Simulation summary

Task: estimate the PBEsol on HSE06 geometries result for the Ga–Nb complex (Ga_Zr–Nb_Zr) in monoclinic ZrO₂ (space group P2₁/c) (charge -1, spin 1/2, about C1 symmetry, nucleus: Nb with 7 O at 1.99 to 2.28 Å, part of the defect and with the most spin) (remark: transition-metal guests' couplings missed their lab check; much of the isotropic part may be the PAW potential's error; the PAW potential put a test molecule's isotropic part far off; the orbital term is left out, and may be large).
Answer: isotropic hyperfine parameter a(⁹³Nb) -110 MHz